Calculated properties

Within PBEsol, a neutral As monovacancy (V_As) (site 2 of 2) in rhombohedral B₅P₂As₂Sb in R3m (supercell of 30 atoms) (remark: doubtful: the moment doesn't fit the electron count, so bands are partly filled on this k-mesh) is found to have a total spin magnetic moment of the cell of 0.866 Bohr magnetons and a maximum spin magnetic moment on a single atom of 0.075 Bohr magnetons.
A Si atom occupying a Ga lattice site (Si_Ga) in cubic NbCr₄Ga in F4̄3m (1-in-4 replacement) was studied in r²SCAN, where its substitutional energy equals -0.20 eV.